Calculated properties

Q: What does r2SCAN+rVV10 give for Al4InP2Sb3 (space group Imm2)?
A: The directionally averaged hole effective mass (harmonic mean) is 0.231 m_0.

Task: estimate the rVV10 result for C8H16N2O8S2 (space group P-1) (at 3 GPa) (remark: doubtful: the cell isn't fully relaxed).
Answer: directionally averaged hole effective mass (harmonic mean) 6.462 m_0

Q: What does optPBE-vdW give for LiTiIrSn (space group F-43m)?
A: The directionally averaged hole effective mass (harmonic mean) is 0.816 m_0, the shear modulus (VRH average) is 63.47 GPa, the polycrystalline Young's modulus (Hill) is 165.5 GPa, the elastic stiffness coefficient c11 is 191.8 GPa and the elastic stiffness coefficient c12 is 114.6 GPa.

Q: What does GGA-PBEsol give for Be2Ag4SiGeS8 (space group Amm2) (remark: doubtful)?
A: The directionally averaged hole effective mass (harmonic mean) is 0.439 m_0.

Q: What does r2SCAN+D3(BJ) give for Kr (space group P63/mmc)?
A: The directionally averaged hole effective mass (harmonic mean) is 2.257 m_0.

Task: estimate the HSE06 hybrid DFT result for LaTaN2O (space group Fmmm) (-0.75% biaxial strain in the (001) plane) (remark: doubtful).
Answer: directionally averaged hole effective mass (harmonic mean) 0.321 m_0

Task: estimate the r2SCAN+rVV10 result for C3H9ClSi (space group P21/m) (at 1 GPa) (remark: doubtful).
Answer: directionally averaged hole effective mass (harmonic mean) 1.687 m_0

Task: estimate the MVS result for BaAt2 (space group P-3m1).
Answer: directionally averaged hole effective mass (harmonic mean) 0.835 m_0

Q: What does r2SCAN meta-GGA give for Y2Sc3GaN6 (space group Pm)?
A: The directionally averaged hole effective mass (harmonic mean) is 0.440 m_0.

Q: What does r2SCAN meta-GGA give for LaSn2BiO6 (space group R-3) (+1.5% uniaxial strain along [11-20]) (remark: doubtful)?
A: The directionally averaged hole effective mass (harmonic mean) is 1.514 m_0.

Q: What does r2SCAN+D3(BJ)-ATM give for C17H15NO4 (space group P1) (remark: doubtful)?
A: The directionally averaged hole effective mass (harmonic mean) is 5.970 m_0.

Q: What does rev-vdW-DF2 give for W3CrO12 (space group Cm) (remark: doubtful: the cells may differ in a second way, such as a distortion that only some of them made, so their differences needn't come from the stated change)?
A: The directionally averaged hole effective mass (harmonic mean) is 1.649 m_0.

Q: What does GGA-PBEsol give for a sheet of PtO2 (on the lattice of SnO2)?
A: The directionally averaged hole effective mass (harmonic mean) is 3.096 m_0.

Task: estimate the rVV10 result for C18H10I2O2S2 (space group P21/c) (remark: doubtful).
Answer: directionally averaged hole effective mass (harmonic mean) 7.124 m_0

Task: estimate the r2SCAN+rVV10 result for C10H2Cl2O2S2 (space group C2/c).
Answer: directionally averaged hole effective mass (harmonic mean) 1.682 m_0

Q: What does r2SCAN meta-GGA give for NaMnPO5 (space group P-1) (remark: doubtful)?
A: The directionally averaged hole effective mass (harmonic mean) is 1.971 m_0.